Simulation summary

SnGeTe2 (R3m), C substituting for Ge (site 1 of 2), 1 in 8 | HSE06@PBE | calculated largest eigenvalue gap in the neighborhood of the Fermi level 0.336 eV | calculated ε(lowest unoccupied) − ε(highest occupied) 0.336 eV
SrCaTi2O6 (I-42m), neutral vacant Ca site (VCa), 40-atom simulation cell, with respect to the elemental phases | r²SCAN (remark: doubtful: it includes the strain energy of another functional's geometry) | formation energy E_f 9.61 eV
ZrMoIr2Si2 (010) surface (Pmc21), 21.7 Å thick film | MACE-MPA-0 (machine-learned potential) | surface energy σ 2.35 J/m2
IrNi2Cu (Pmmm) | optB86b-vdW | DOS within ~0.2 eV of EF 1.476 states/eV per atom | average vF 1.955 10⁵ m/s | spin polarization near EF -2.85 % | maximum site-projected spin moment 0.095 μB
InP (110) surface, 12.5 Å thick film | PBEsol | E_vac − E_VBM 5.19 eV; vs experiment: ionisation energy 5.69 eV (zincblende, (110) face, 300 K, photoemission)
WMoSi4 (C2/m) | LDA | DOS within ~0.2 eV of EF 0.086 states/eV per atom
YCuAsP (P4/nmm), (100) surface, 7.6 Å film | r²SCAN (remark: doubtful: it includes the strain energy of another functional's geometry) | surface energy σ 1.29 J/m2
Sb2STe2 (R3m), 2D sheet, layer count 1 | SevenNet-0+D3(BJ) (machine-learned potential) | energy of cleavage 0.44 J/m2
HfZr2Se6, 2D sheet | HSE06 | calculated largest eigenvalue gap in the neighborhood of the Fermi level 1.085 eV | calculated ε(lowest unoccupied) − ε(highest occupied) 1.085 eV
Au2Ag (010) surface (Immm), 6.1 Å thick film | PW91 | calculated energy gap 0.00 eV
AlGa2As3 (Cm) | PBEsol | G_Hill 41.83 GPa | isotropic Young's modulus in the Voigt–Reuss–Hill (VRH) scheme 104.7 GPa
wurtzite AlSb (P63mc) | PBEsol | calculated energy gap 0.95 eV; vs experiment: AlSb (zincblende, F-43m): band gap 1.6 eV (0 K)
Ta2F (Fmmm), Se replacing F (SeF), 1 of 12 replaced | r²SCAN | substitution energy E_sub 2.62 eV
W3GeSi5 (Fmm2), (010) surface, 20.5 Å film | MACE-MPA-0 (machine-learned potential) | surface energy σ 2.00 J/m2
HfTiO4 (100) surface (I-4m2), 3.9 Å thick film | HSE03 | E_vac − E_VBM 8.11 eV
RhCo (P-6m2) | PET-OMat-S (machine-learned potential) | G_Hill 107.5 GPa | isotropic Young's modulus in the Voigt–Reuss–Hill (VRH) scheme 256.8 GPa | C11 298.4 GPa | C12 62.96 GPa | C13 56.02 GPa | C33 312.1 GPa